Computed values

Task: estimate the PBEsol result for monolayer SnS in the SnS-type structure (in a form with the polar displacement turned along the zigzag axis, on the polar form's lattice) (remark: not checked against measurements).
Answer: total-energy difference E − E(polar) 1.85 meV per 4-atom cell

Q: What does LDA give for single-layer SnSe with the SnS-type structure (nonpolar phase at the polar phase's lattice constants, under -1% biaxial strain) (remark: not checked against measurements; it has no polar well)?
A: The total-energy difference E − E(polar) is 0.00 meV per 4-atom cell.

Q: What does r2SCAN+rVV10 give for an SnS-type monolayer of GeSe (in a form with the polar displacement turned along the zigzag axis, on the polar form's lattice) (remark: not checked against measurements; the gap closes away from the polar form, so it's sensitive to the k-mesh)?
A: The total-energy difference E − E(polar) is 537.93 meV per 4-atom cell.

Q: What does HSE06 on r2SCAN+rVV10 geometries give for an SnS-type monolayer of GeS (at -2% strain along the zigzag axis with the other axis held, in a form with no polar shift, on the polar form's lattice) (remark: not checked against measurements)?
A: The total-energy difference E − E(polar) is 852.67 meV per 4-atom cell.

Q: What does r2SCAN+rVV10 give for an SnS-type monolayer of SnTe (at -4% biaxial strain, in a form with no polar shift, on the polar form's lattice) (remark: not checked against measurements; it has no polar well)?
A: The total-energy difference E − E(polar) is 0.00 meV per 4-atom cell.